Simulation summary

Crystal	Symmetry	Case	Functional	Result
LiNbO3-type LiTaO3	-	substitutional Pd impurity at the Li site (Pd_Li), 1 in 8	DFT (PBEsol)	substitution energy E_sub 5.49 eV
tetragonal ordered Cd0.5Hg0.5Te	P-4m2	-	WC	theoretical E_gap 0.00 eV
tetragonal intermetallic IrCuAl4	I422	(100) face, 6.1 Å film	DFT (PBE)	mean NN distance 2.474 Å; distance between the top and bottom atomic planes of the slab 5.070 Å; min. internuclear distance 2.448 Å
ZrTiSn2S8	-	sheet	HSE06 hybrid DFT	E_vac − E_VBM 7.12 eV